First-principles data

[DFT (PBE)] NaLuTe2 [Fd-3m]: volume = 30.9 Å³ per atom
[r2SCAN meta-GGA] MoMn2Ge5 [P-4n2]: volume = 15.5 Å³ per atom
[r2SCAN meta-GGA] NaLaEuF6 [P3]: volume = 14.1 Å³ per atom
[r2SCAN meta-GGA] LuMo6AsS7 [P1]: volume = 20.0 Å³ per atom
[r2SCAN meta-GGA] OsIr [P-6m2], no spin: volume = 14.1 Å³ per atom
[r2SCAN+rVV10] Ba2LuInSe5 [Cmc21]: volume = 29.3 Å³ per atom
[r2SCAN meta-GGA] BaRh3Pb5 [P6/mmm]: volume = 27.0 Å³ per atom
[r2SCAN+rVV10] Cs3Ag3Bi2 [R-3m]: volume = 37.3 Å³ per atom